{"compound": "Cr3Si-type Mo₃Pt", "system": "bismuth substitutional on platinum (Bi(Pt)), 1-in-8 replacement", "method": "r2SCAN+SOC", "density of states within about 0.4 eV of the Fermi energy [states/eV per atom]": 0.903}
{"compound": "Ga5 Mn1 Sc6", "space_group": "Immm, #71", "method": "DFT-HSE06", "density of states within about 0.4 eV of the Fermi energy [states/eV per atom]": 0.281}
{"compound": "BaSi2", "system": "(010) film, about 8 Å thick, with La for the outermost Ba", "method": "DFT-HSE06", "theoretical bandgap [eV]": 0.00}
{"compound": "Li2 S1 Se1 Si1 Te2 Zn1", "space_group": "P1, #1", "method": "DFT-HSE06", "formation energy referenced to the C2 phases of Li₂ZnSiSe₂Te₂ and Li₂ZnSiS₂Te₂ [meV atom⁻¹]": 1.298}
{"compound": "Br6 In2 K1 Y1", "space_group": "R3, #146", "system": "neutral yttrium-on-indium antisite defect (Y(In)) (site 2 of 2), 30-atom simulation cell, with respect to the elemental phases", "method": "DFT (LDA)", "remark": "doubtful: it includes the strain energy of another functional's geometry", "formation enthalpy [eV]": -0.08}
{"compound": "C1 Si1 V3(110) slab", "space_group": "Cmcm, #63", "system": "d_slab = 8.6 Å", "method": "DFT-PBEsol", "theoretical bandgap [eV]": 0.00}
{"compound": "half-Heusler MnRhSb", "system": "silicon substitutional on antimony (Si(Sb)), 1-in-8 replacement", "method": "rVV10", "remark": "doubtful: it includes the strain energy of another functional's geometry", "substitution energy E_sub [eV]": 0.18}
{"compound": "In2 La3 Zn1(110) slab", "space_group": "P4/mmm, #123", "system": "d_slab = 10.6 Å", "method": "DFT-PBEsol", "work function φ [eV]": 2.95}
{"compound": "C4 Ge3", "space_group": "Cm, #8", "system": "phosphorus substitutional on germanium (P(Ge)) (site 4 of 6), 1-in-18 replacement", "method": "DFT-HSE06", "density of states within about 0.4 eV of the Fermi energy [states/eV per atom]": 0.122}
{"compound": "Cs3InF4", "space_group": "R3m", "method": "DFT-r2SCAN", "atomic volume [Å³ per atom]": 26.5}
{"compound": "Ge1 Sb2 Se2 Te2", "space_group": "Cm, #8", "system": "iodine substitutional on tellurium (I(Te)) (next to 3 Sb), 1-in-12 replacement", "method": "rVV10", "substitution energy E_sub [eV]": -0.03}
{"compound": "tetragonal spinel ZnV₂O₄", "system": "tantalum substitutional on vanadium (Ta(V)), 1-in-8 replacement", "method": "DFT-HSE06", "remark": "not the ground state", "density of states within about 0.4 eV of the Fermi energy [states/eV per atom]": 0.075, "spin polarisation in the vicinity of the Fermi level [%]": 99.74, "net spin magnetisation per cell [Bohr magnetons]": 16, "largest single-site spin moment (m_max) [Bohr magnetons]": 2.260}
{"compound": "MgBi4O8", "space_group": "P-1", "method": "MACE-MPA-0 (machine-learned potential)", "incompressibility [GPa]": 77}
{"compound": "Co2 Fe2 Ni2 Pd1 Pt1", "space_group": "P2/m, #10", "method": "DFT-r2SCAN", "density of states within about 0.4 eV of the Fermi energy [states/eV per atom]": 0.647, "spin polarisation in the vicinity of the Fermi level [%]": -60.54, "largest single-site spin moment (m_max) [Bohr magnetons]": 3.196, "formation energy referenced to the P2/m phases of CoFePdNi and CoFePtNi [meV atom⁻¹]": -1.690}
{"compound": "Mo1 Ta1 W2", "space_group": "Fm3̄m, #225", "method": "DFT-PBEsol", "theoretical bandgap [eV]": 0.00}
{"compound": "Hf3 S6 Se2 Zr1", "space_group": "P3m1, #156", "system": "neutral sulfur vacancy (V(S)) (site 5 of 6), 36-atom simulation cell, with respect to the elemental phases", "method": "SevenNet-0+D3(BJ) (machine-learned potential)", "formation enthalpy [eV]": 3.55}